Compound  Space group  Functional  Real part of the dielectric function at 633 nm  Imaginary part of the dielectric constant at a wavelength of 633 nm
monoclinic Nb8C2N  C2/m, no. 12  r2SCAN  3.9  25